DFT results

compound; symmetry; system; theory; remark; result
Li₂AgBiBr₆; R3; under biaxial strain of +3% in the (0001) plane; GGA-PBEsol; -; calculated direct band gap 2.671 eV
ordered Mg₀.₂₅Hg₀.₇₅S; P-43m; -; DFT-LDA; without LO-TO splitting; highest optical phonon frequency at Γ 339 cm⁻¹
AlP; P42/mnm; -; r²SCAN-L; -; energy relative to zinc blende 72.05 meV/atom
rutile hafnium dioxide; -; under 2.5 GPa; HSE; -; wavenumber of the lowest-lying optical phonon at the Brillouin zone centre (negative if imaginary) 100.5 cm⁻¹
Y4GaPS2; P2/m; -; HISS+SOC; -; atomic volume 22.7 Å³/atom
ordered ZnSi₀.₅Ge₀.₅Se₃; R3; uniaxial strain ε = +1.5% along [0001]; optPBE-vdW; -; wavenumber of the lowest-lying optical phonon at the Brillouin zone centre (negative if imaginary) 59.27 cm⁻¹
HfZnAl₂; I4/mmm; -; GGA-PBEsol; -; wavenumber of the lowest-lying optical phonon at the Brillouin zone centre (negative if imaginary) 44.03 cm⁻¹
BaCuSi; P6₃/mmc; -; r²SCAN; -; formation enthalpy -0.31 eV per atom
CsHgBiF6; P312; -; HISS; -; calculated band gap 5.72 eV
Na₂SrSbH; P4/mmm; -; vdW-DF2; -; hole eff. mass (directional harmonic avg.) 0.283 m0
L12 Fe₃Ga; -; under biaxial strain of +2% in the (001) plane; optB86b-vdW; -; net magnetization 1.72 μB per atom
CsK2Co3Se6; C2/m; -; mBJ; doubtful; electron effective mass m* 0.58 m0
Sc₃InS; Pm-3m; -; optB86b-vdW; -; electronic density of states near the Fermi level (within about 0.2 eV) 0.551 states/eV per atom
MgZn4SeTe4; R3m; at 4 GPa; GGA-PBEsol; -; atomic volume 25.9 Å³/atom
K₃BO₃; P6₃/m; -; DFT-LDA; -; calculated direct band gap 1.428 eV
Y₆In₂GaP₃; C2/m; under biaxial strain of -0.5% in the (010) plane; PET-OMat-S (machine-learned potential); -; atomic volume 25.5 Å³/atom